r2SCAN on HSE06 geometries predicts that Mg on Hf's site next to Nb on Hf's site in monoclinic HfO2 in P21/c (charge -2, spin 1/2, about C1 symmetry, nucleus: Hf with 7 O at 1.99 to 2.28 Å, 3.38 Å from the atom with the most spin) (remark: hardly checked against measurements for such a metal; the isotropic part lacks core polarization) has an A_iso(¹⁷⁷Hf) of 28.5 MHz and an axial part (A∥ − A_iso)/2 of the ¹⁷⁷Hf hyperfine tensor of 0.49 MHz.